Simulation summary

Zr11Sb18 (I-42d) by r2SCAN → reflectance (450 nm) 50 %, reflectance (550 nm) 49 %, reflectance (633 nm) 47 %, reflectance (650 nm) 47 %
PuHfO3 (Pnma, #62) by r2SCAN+U → nearest neighbours (Hf–O) 2.09 Å, nearest neighbours (Pu–O) 2.50 Å
LuNi2O4 (Fd-3m, #227) by r2SCAN+U → interband ε2 (3 eV) 0.66, interband ε2 (5 eV) 2.7
CoAgZn2 (P4/mmm) by r2SCAN → net moment 0.00 μB/atom
Rb2MgBrCl3 (Immm) by r2SCAN+rVV10 shifted to the HSE06 gap → refractive index at 589 nm (along a) 1.65, refractive index at 589 nm (along b) 1.67, refractive index at 589 nm (along c) 1.66
Pd3Cu3In2 (Pmmm, #47) by r2SCAN → states at the Fermi level 0.27 per eV per atom
CaTiTa(PO4)3 (R3c) by r2SCAN+U → nearest neighbours (P–O) 1.51 Å, nearest neighbours (Ti–O) 1.98 Å, nearest neighbours (Ta–O) 2.00 Å, nearest neighbours (Ca–O) 2.36 Å
Sr3Co4Si4 (I-43m) by r2SCAN → shear modulus 53.2 GPa, Young's modulus 128 GPa, Poisson ratio 0.20, density 5.15 g/cm³, hydrostatic bulk modulus 71.7 GPa, universal anisotropy index 0.11
Ba3SnNb2O9 (P-3m1) by r2SCAN → distance to the next valence band 2.26 eV
ScPt2Sn (P63/mmc) by r2SCAN (remark: metallic, and in good metals electrons carry most of the heat) → electronic thermal conductivity by Wiedemann Franz at 300 K 39 W/(m K), bulk over shear modulus 3.03, longitudinal sound speed 4.30 km/s, transverse sound speed 2.06 km/s, mean sound speed 2.32 km/s, Debye temperature 260 K, minimum lattice thermal conductivity 0.67 W/(m K)
BaMgZn2Ge2 (P-3m1, #164) by r2SCAN → nearest neighbours (Zn–Ge) 2.53 Å, nearest neighbours (Mg–Zn) 2.86 Å, nearest neighbours (Ba–Ge) 3.37 Å
Al12Si (Im-3) by r2SCAN → plasma frequency 7.82 eV, rms Fermi velocity 10.3 ×10⁵ m/s, resistivity times mean free path 8.86 ×10⁻¹⁶ Ω m²